tetragonal Sr₂CoO₂Cl₂ (I4/mmm, #139) by r²SCAN+U => shear modulus 39.1 GPa, Young modulus 97.8 GPa, negative ratio of transverse to axial strain 0.25, crystallographic density Dx 4.47 g/cm^3, incompressibility K 58.2 GPa, elastic anisotropy index Aᵁ 1.0
rhombohedral Sc₂Ru₃Cu (R3̄m, #166) by r²SCAN => average QTAIM charge of Sc 1.56 e, average QTAIM charge of Ru -0.91 e, average QTAIM charge of Cu -0.41 e
Mg2IrB6 (Pbam) by r²SCAN => E_form -0.32 eV atom⁻¹
monoclinic RbTlGeOSe₂ (C2/m, #12) by r²SCAN+rVV10 => electron mass 15° off the a-axis 0.51 m₀, effective mass of electrons at an angle of 15° to the normal of the ab plane 0.98 m₀, electron mass parallel to the b-axis 3.8 m₀
AgCu2GeF8 (P-1) by r²SCAN+U => average QTAIM charge of Ag 0.81 e, average QTAIM charge of Cu 1.15 e, average QTAIM charge of Ge 2.80 e, average QTAIM charge of F -0.74 e
monoclinic Sr₃LaCr₂Mo₂O₁₂ (Pm, #6) by r²SCAN+U => onset of opposite-spin states below the top of the valence band 0.80 eV, opposite-spin conduction band edge above the CBM 0.95 eV
hexagonal Na₂CdSn (P6₃/mmc, #194) by r²SCAN => CIELAB lightness 78, CIELAB a* -5, CIELAB b* -4, chroma (C*ab) 6
tetragonal Rh₃CuIn₄ (I4/mmm, #139) by r²SCAN => In quadrupolar coupling magnitude 115 MHz, position of the highest-frequency peak in the indium NQR spectrum 19.0 MHz
tetragonal Mg₅Pd₂AuIn₂ (P4/mbm, #127) by r²SCAN => mean Bader basin volume V_Bader of Mg 6.7 Å3, mean Bader basin volume V_Bader of Pd 31.6 Å3, mean Bader basin volume V_Bader of Au 38.4 Å3, mean Bader basin volume V_Bader of In 30.9 Å3
tetragonal Mg₄NiRh (I422, #97) by r²SCAN => bulk elastic modulus 69 GPa
Pu3SnH (Pm-3m) by r²SCAN => D(EF) 2.41 per eV per atom
orthorhombic Ca₂Pd₂As (Immm, #71) by r²SCAN => Pd–As nearest-neighbor distance 2.61 Å, Ca–Pd nearest-neighbor distance 2.96 Å
tetragonal BaBeAsH (P4/nmm, #129) by HSE => theoretical energy band gap 1.52 eV
orthorhombic Zr₂Ir₃Si₄ (Cmce, #64) by r²SCAN => R at λ = 450 nm 45 %, R at λ = 550 nm 49 %, R at λ = 633 nm 52 %, R at λ = 650 nm 52 %
orthorhombic Cs₃IF₂ (Immm, #71) by r²SCAN+rVV10 => E_form -2.52 eV atom⁻¹
orthorhombic ZrW₂B₄ (Immm, #71) by r²SCAN => cell volume per atom 10.2 Å³ per atom
Y2RhCu (P4/mmm) by r²SCAN => electric field gradient Vzz at Y 2.87 ×10²¹ V/m², asymmetry parameter η of the Y EFG tensor 0.78, electric field gradient Vzz at Rh -0.72 ×10²¹ V/m², asymmetry parameter η of the Rh EFG tensor 0.00, electric field gradient Vzz at Cu -0.47 ×10²¹ V/m², asymmetry parameter η of the Cu EFG tensor 0.00
TlHg3F7 (C2/m) by r²SCAN => electric field gradient Vzz at Tl 13.3 ×10²¹ V/m², asymmetry parameter η of the Tl EFG tensor 0.78
rhombohedral Ba₂TeSe (R3̄m, #166) by r²SCAN+rVV10 => C11 62.2 GPa, C12 19.3 GPa, C13 27.0 GPa, C33 54.5 GPa, C44 29.9 GPa, C14 11.1 GPa
monoclinic V₂WMo₂ (C2/m, #12) by r²SCAN => bandwidth of hyperbolic dispersion 0.00 eV, average interband dielectric loss factor ε″ over the 800–2500 nm band 50
orthorhombic tin tetrafluoride (Cmmm, #65) by r²SCAN+rVV10 shifted to the HSE06 gap => index of refraction for a-polarized light (589 nm) 1.49, refractive index nb at 589 nm 1.58, real part of the refractive index for E ∥ c at 589 nm 1.55
orthorhombic CsSmCdTe₃ (Cmcm, #63) by r²SCAN+rVV10 => electric field gradient Vzz at Cs 2.52 ×10²¹ V/m², asymmetry parameter η of the Cs EFG tensor 0.28, Cs quadrupolar coupling magnitude 0.209 MHz, position of the highest-frequency peak in the cesium NQR spectrum 0.044 MHz, electric field gradient Vzz at Cd -5.17 ×10²¹ V/m², asymmetry parameter η of the Cd EFG tensor 0.38
tetragonal BaNd₂MnS₅ (I4/mcm, #140) by r²SCAN shifted to the HSE06 gap => ordinary refractive index at 589 nm 2.77, real part of the refractive index for E ∥ c at 589 nm 2.81
Ti9C2O4 (P-3c1) by r²SCAN => ratio of absorption cross-section to particle volume for a small sphere suspended in water at wavelengths of 400 to 700 nm 14 μm²/μm³, ratio of absorption cross-section to particle volume for a small sphere suspended in water at wavelengths of 700 to 1350 nm 5.1 μm²/μm³
monoclinic Tl₃NdPm₂S₆ (C2/m, #12) by r²SCAN+rVV10 => E_form -1.69 eV atom⁻¹
monoclinic PbRuCl₆ (C2/m, #12) by r²SCAN+rVV10 => average QTAIM charge of Pb 1.38 e, average QTAIM charge of Ru 1.40 e, average QTAIM charge of Cl -0.46 e
triclinic C₂₈H₂₉ClCuN₃O₄ (P1, #1) by r²SCAN+rVV10 => occupation n_2p per C atom 2.8, centroid of the occupied C 2p PDOS (E_VBM = 0) -5.68 eV, occupation n_2p per O atom 4.7, centroid of the occupied O 2p PDOS (E_VBM = 0) -4.31 eV, occupation n_3p per Cl atom 1.4, centroid of the occupied Cl 3p PDOS (E_VBM = 0) -8.87 eV
CaZn3Ga2 (Immm) by r²SCAN => unscreened Drude plasma energy 4.49 eV, unscreened plasma energy (minimum over polarisation directions) 4.03 eV, lowest plasmon frequency 13.03 eV, Q_LSP (−ε′/ε″) at 633 nm 0.14, percentage of solar radiation absorbed by an opaque slab 34 %, fraction of daylight transmitted by a 10-nm-thick film 13 %
Ti2Rh5P (Pbam) by r²SCAN => mean Bader basin volume V_Bader of Ti 8.8 Å3, mean Bader basin volume V_Bader of Rh 15.7 Å3, mean Bader basin volume V_Bader of P 12.9 Å3
orthorhombic Mn₂PtN (Pmmn, #59) by r²SCAN => Mn–N nearest-neighbor distance 2.01 Å, Mn–Pt nearest-neighbor distance 2.70 Å
cubic V₆CoPd (Pm3̄, #200) by r²SCAN => interband contribution to ε2 at 0.5 eV 115, interband contribution to ε2 at 0.75 eV 82, interband contribution to ε2 at 1 eV 65, interband contribution to ε2 at 1.25 eV 66, interband contribution to ε2 at 1.5 eV 56, interband contribution to ε2 at 2 eV 35
monoclinic K₂Ru(SO₄)₂·6H₂O (P2₁/c, #14) by r²SCAN => Ru quadrupolar coupling magnitude 37.0 MHz, position of the highest-frequency peak in the ruthenium NQR spectrum 10.7 MHz, electric field gradient Vzz at S -0.65 ×10²¹ V/m², asymmetry parameter η of the S EFG tensor 0.58, S quadrupolar coupling magnitude 1.08 MHz, position of the highest-frequency peak in the sulfur NQR spectrum 0.571 MHz